DFT results

Q: What does ωB97X-D3(BJ) give for the gas-phase reaction Si(CH3)2(N(CH3)2)2 + HOSiH2OSiH2OH → Si(CH3)2(N(CH3)2)(OSiH2OSiH2OH) + HN(CH3)2 (second reactant: a molecular model of a pair of neighbouring silanols; surface modeled: silica)?
A: The Mayer bond index for the H-N bond formed in the second product is 0.98.